DFT (r2SCAN) predicts that CeO₈Zr₃ (No. 221) (remark: doubtful: it includes the strain energy of another functional's geometry) has an energy of mixing from CeO2 and ZrO2 in the Fm-3m structure of 35.86 meV/atom.